We ran r²SCAN on MnCoPd3Pt3 (space group Pmm2) and found that its density of states within about 0.2 eV of the Fermi level is 0.726 states/eV per atom, its spin polarisation near the Fermi level is -21.35 % and its largest spin moment on one atom is 4.108 μB.